{"formula": "xenotime erbium phosphate", "xc": "HISS", "remark": "doubtful: the run may have ended in a false, metastable or unconverged electronic or spin state", "calculated band gap [eV]": 0.00}
{"formula": "MgCdS2", "sg": "P-4m2", "xc": "DD-r²SCANH", "calculated band gap [eV]": 3.66}